PBEsol (partly with r2SCAN force constants) + T-matrix and Boltzmann transport gives an Ir-for-Al substitution in AlN (charge -1, 3 unpaired electrons, no free-carrier scattering, 1e20 defects/cm³) (remark: the same calculation in r2SCAN missed its lab check on dopants that give free carriers; the defect's scattering is probably a little low; leaves out scattering by the defect's spin or reorientation) a mean phonon-defect scattering rate τ⁻¹ at a frequency of 2 THz of 230 ns⁻¹, a mean phonon-defect scattering rate τ⁻¹ at a frequency of 3 THz of 29 ns⁻¹, a mean phonon-defect scattering rate τ⁻¹ at a frequency of 4 THz of 30 ns⁻¹, a mean phonon-defect scattering rate τ⁻¹ at a frequency of 6 THz of 97 ns⁻¹, a mean phonon-defect scattering rate τ⁻¹ at a frequency of 8 THz of 130 ns⁻¹ and a mean phonon-defect scattering rate τ⁻¹ at a frequency of 12 THz of 120 ns⁻¹. transition-state theory on HSE06//r2SCAN+rVV10 with r2SCAN+rVV10's prefactor predicts that a single Mg atom adsorbed on Si(111) with a monolayer of F (one atop each top-layer Si atom) (remark: the same calculation in r2SCAN+rVV10 missed its lab check on barriers; the program warned about an electronic state; an idealized termination) has a k_hop per path along the easiest direction (T = 25 °C) of 7.7e+09 s⁻¹, a k_hop per path along the easiest direction (T = 100 °C) of 2.8e+10 s⁻¹ and a k_hop per path along the easiest direction (T = 250 °C) of 1.2e+11 s⁻¹. r2SCAN on HSE06 geometries predicts that N on O's site next to Na on Zn's site in wurtzite ZnO in P63mc (charge -1, spin 1/2, about C3v symmetry, nucleus: Na with 3 O at 2.16 to 2.17 Å and 1 N at 2.30 Å, part of the defect, 2.3 Å from the atom with the most spin) (remark: the isotropic part lacks core polarization) has an a_iso(²³Na) of 31.6 MHz and an anisotropic HFCC b for Na-23 (A_parallel = a + 2b) of 9.02 MHz. r2SCAN+rVV10 gives N-adsorbed Ru(10-10) (θ = 17.4 N/nm², initially adsorbate-free surface) (0.92 nm² cell) (remark: a rebuilt layer, which a real surface needn't reach; r2SCAN+rVV10's magnetism here may be an artefact) an initial mean Bader charge on lifted surface Ru with 3 bonds to added N of -0.04 e, a ⟨q_Bader⟩ after modification, lifted surface Ru bonded to 3 added N of 0.91 e, a mean interatomic distance r(Ru–Ru) in the intact back bonds before the surface is modified, for a lifted surface Ru that goes on to bind 3 added N of 2.630 Å and a bond length d_avg after modification (unbroken backbonds to Ru neighbors, lifted surface Ru coordinated to 3 added N) of 2.850 Å. r2SCAN+rVV10 predicts that the reaction Sb(CH3)3(g) → Sb(CH3)2* + CH3* (dissociative adsorption; Sb(CH3)2 goes to the P atom and CH3 to the In atom) at two top atoms that face each other across a trough (bare In and bare P) on clean InP(110) (1.47 nm² cell) (remark: charges from the smooth valence density) has a transition-state Bader charge of the reacting indium atom of 0.97 e, a transition-state Bader charge of the reacting phosphorus atom of -0.89 e, a transition-state Bader charge of the reacting antimony atom of 1.04 e and a transition-state Bader charge of the reacting carbon atom of -0.45 e. PBEsol gives the band of the bend of NH bonded to two Si (the highest in wavenumber of 3 such; one mode per cell) at the reacting site after the step N-H* + Si(nPr)Cl3 → N-Si(nPr)Cl2* + HCl on β-Si3N4(0001) with 6.0 NH2/nm² and 6.0 NH/nm² (1.5 nm² cell) (remark: not checked against measurements; the product may have lower forms) an infrared band strength per cell for out-of-plane polarisation of 91 km/mol. r2SCAN+rVV10 gives the etch step O3(g) → O (on 1 Ti) + O2 (on 2 Ti) (O3 breaking its O-O bond) on bare TiN(100) (1.16 nm² cell) a ZPE correction to Ea (from the adsorbed state) of -0.03 eV, a difference in zero-point vibrational energy between the transition state and the separated reactants of 0.02 eV, a ZPE contribution to the adsorption energy of the unreacted adsorbed state of 0.05 eV and a change in zero-point energy from the separated reactants to the product of 0.08 eV. B3LYP-D4/C-PCM predicts that the first transition state for Si-O bond cleavage by F⁻ in the SiO2 cluster model Si(OH)2F-OSi(OH)3 in water (no further explicit waters, etchant at 1 mol/L, associative path; at this point: Si-F forms) has a Si–O distance to the leaving group of 1.629 Å, a modulus of the imaginary frequency ωi of 192 cm⁻¹, a length of the forming Si–F bond of 2.305 Å and a bond angle between the attacking and departing groups of 86 °.